Calculated properties

crystal & symmetry & system & functional & remark & result \\
\hline
CsPdTe & C2/m & - & vdW-DF3-opt1 & - & N(E) within ~0.2 eV of EF 0.363 states/eV per atom \\
Ti3Ta2C4 & C2/m & (001) surface, 19.6 Å film & DFT-PBEsol & - & N(E) within ~0.2 eV of EF 0.451 states/eV per atom \\
nickel(II) telluride & #160 & - & DFT-PBEsol & - & N(E) within ~0.2 eV of EF 0.567 states/eV per atom \\
(101̄0) TaPd₃ surface & #194 & 14.2 Å thick film & DFT-HSE06 & - & N(E) within ~0.2 eV of EF 0.424 states/eV per atom \\
(112̄0) Rh₃Zn₂Sb surface & #164 & 4.3 Å thick film & WC & - & N(E) within ~0.2 eV of EF 0.739 states/eV per atom \\
CsCl-type LaTl & #221 & - & DFT-r2SCAN & - & N(E) within ~0.2 eV of EF 0.756 states/eV per atom; Fermi-surface average of vF 3.285 10⁵ m/s \\
Sc3Ni2Ga & P4/mmm & (110) surface, 4.5 Å film & DFT (LDA) & doubtful & N(E) within ~0.2 eV of EF 0.880 states/eV per atom \\
(001) AlSn₄ surface & #68 & 6.6 Å thick film & DFT-r2SCAN & - & N(E) within ~0.2 eV of EF 0.540 states/eV per atom \\
Pt6Zn8Al & R-3 & (0001) surface, 10.3 Å film & DFT (LDA) & - & N(E) within ~0.2 eV of EF 0.382 states/eV per atom \\
(112̄0) chromium aluminum carbide surface & #166 & 7.0 Å thick film & DFT-HSE06 & - & N(E) within ~0.2 eV of EF 0.188 states/eV per atom; spin polarization near the Fermi level -6.12 %; largest local spin magnetic moment μ_spin 2.933 Bohr magnetons \\
(110) Ca₅Ag₄Zn surface & #123 & 5.2 Å thick film & DFT-HSE06 & doubtful & N(E) within ~0.2 eV of EF 0.672 states/eV per atom \\
(010) VMo₄ surface & #12 & 6.6 Å thick film & DFT-HSE06 & - & N(E) within ~0.2 eV of EF 0.772 states/eV per atom \\
SrFeB & P4/nmm & (100) surface, 3.7 Å film & DFT-HSE06 & - & N(E) within ~0.2 eV of EF 0.398 states/eV per atom; spin polarization near the Fermi level 39.09 % \\
Cu₂Sn₃ & #167 & - & HISS & - & N(E) within ~0.2 eV of EF 0.332 states/eV per atom \\
Y₂TeS & #160 & - & WC & - & N(E) within ~0.2 eV of EF 0.189 states/eV per atom; Fermi-surface average of vF 3.120 10⁵ m/s \\
MgNi4Ga3 & R-3m & (10-10) surface, 3.6 Å film & DFT-PBEsol & - & N(E) within ~0.2 eV of EF 0.561 states/eV per atom \\